Calculated properties

Q: What does B3LYP-D4/C-PCM with 12 explicit outer waters give for [Cr(C3H3O4)(H2O)4]²⁺ dissolved in water (octahedral, quartet, ligand bound by 2 carboxyl O, protonated at carboxyl O; ligand, in any protonation state: malonate)?
A: The Cr–O(ligand carboxyl) bond distance (mean) is 1.954 Å, the mean chromium–oxygen distance for inner-sphere water ligands is 1.998 Å, the count of donated hydrogen bonds to outer-sphere water is 9 and the number of H-bonds accepted from outer-shell waters is 2.